{"compound": "Pd₂Pt₈Rh", "space_group": "C2/m", "system": "(100) face, film thickness 20.3 Å", "method": "hybrid DFT (HSE06)", "remark": "doubtful: it includes the strain energy of another functional's geometry", "surface energy σ [J/m²]": 1.8}
{"compound": "Se₄SnZr", "system": "Sc dopant on a Zr site in a sheet, 1/4 substitution", "method": "hybrid DFT (HSE06)", "computed widest DOS gap near the Fermi level E_F [eV]": 1.157, "computed E_LUMO − E_HOMO [eV]": 0.000}